Computed values

r2SCAN meta-GGA predicts that the (11-20) surface of CdZn2STe2 in P3m1 (6.4 Å film) has an E_surf of 0.37 J m-2.

r2SCAN-L predicts that TaPt4 in I4/m has a formation energy per atom of -0.54 eV per atom.

GAM predicts that the point defect Zr_Zn^{0} in tetragonal Zn2PdZr2 in P4/mbm (vs. pure elements, 30 atoms/cell) (remark: doubtful: it includes the strain energy of another functional's geometry) has an energy of formation of 1.75 eV.

N12 gives the point defect Pb_Al in tetragonal Al2YLa in P4/mmm (1 in every 16 substituted) (remark: doubtful: it includes the strain energy of another functional's geometry) a substitutional energy of 0.10 eV.